DFT results

At the ωB97M-V without VV10//ωB97X-D3(BJ) level, gaseous HfCl2(NEtMe) (name: dichloro(ethylmethylamido)hafnium) (remark: not checked against measurements) shows a mean static electronic polarizability of 18.0 Å³.
At the ωB97M-V/SMD//B3LYP-D4 level, the intermediate in the aqueous cleavage of the Si-Si bond of SiH2(OH)-Si(SiH3)(GeH3)2 (a cluster model of SiGe) by water (3 further explicit waters, in pure water, direct path with no adduct; at this point: with the bond broken and a new group on the center) shows an intrinsic atomic orbital charge on the central Si of 1.38 e and an intrinsic atomic orbital charge on the leaving Si of -0.40 e.